Computed values

According to r2SCAN meta-GGA, the (10-12) facet of C14 Mg2Y (P63/mmc) has a surface energy of 1.1 J/m².

At the RPA, on RPBE's structures level, the (001) facet of orthorhombic Ta3SiC (Cmcm) (sites: 1) shows a RPA adsorption energy of F of -1.94 eV.

At the r2SCAN meta-GGA level, the (10-17) facet of rhombohedral Ti4ZnN2 (titanium zinc nitride) (R-3m) shows an E_vac − E_F of 3.7 eV.

According to r2SCAN meta-GGA, MgF2 (Pbca) has a ρ of 3.34 g cm⁻³, an energy relative to competing phases of 79 meV/atom and a cohesive energy E_c of 4.91 eV/atom. Measurements on MgF2 (P42/mnm) find a density of 3.18 g/cm³ (Irtran-1) and a cohesive energy of 4.91 eV per atom (heats of formation).

At the r2SCAN meta-GGA level, rhombohedral Mo6Ni7 intermetallic (R-3m) shows an atomic volume of 13 A^3/atom.

According to r2SCAN meta-GGA, the (101) facet of orthorhombic KAu3Sn3 intermetallic (Pmmn) has a surface energy of 0.5 J/m².

At the HSE06 hybrid DFT level, In2SnO5 (Pnma) shows a calculated smallest valence-to-conduction band separation at the same k-point of 2.65 eV and a calculated E_g (with SOC) of 2.51 eV.

At the r²SCAN+rVV10 level, the (100) facet of orthorhombic BiInTe (bismuth indium telluride) (Pnma) shows a semi-local DFT ionization potential (IP) of 5.32 eV and an electron affinity χ from a semilocal functional of 4.56 eV.